Formula	Case	Method	Remark	E_(N−1) + E_1 − E_N (adsorbed clusters and isolated adatom) [eV]
cluster of 6 In atoms on α-cristobalite SiO2(101) terminated by 2.4 OSi(CH3)3 and 2.4 OH groups per square nanometer	putative global minimum, unreacted with the surface	PBEsol	the same calculation in r2SCAN+rVV10 missed its lab check; an atom lies within the surface; may include a change of the surface itself; includes the cost of raising sunken adatoms to the surface; rests on an intact structure that is metastable against reacting with the surface	2.17